With PET-OMat-S (machine-learned potential), we obtain for ordered NiGe0.5Si0.5 (space group P21) (remark: without LO-TO splitting) a top zone-centre optical mode of 356 1/cm. With PET-OMat-S (machine-learned potential), we obtain for PdCoSi2 (space group P21) (remark: without LO-TO splitting) a top zone-centre optical mode of 353 1/cm. With SevenNet-0 (machine-learned potential), we obtain for NiCoFe (space group P3m1) (remark: without LO-TO splitting) a top zone-centre optical mode of 252 1/cm. With PET-OMat-S (machine-learned potential), we obtain for AgW4 (space group Fmmm) (remark: without LO-TO splitting) a top zone-centre optical mode of 200 1/cm.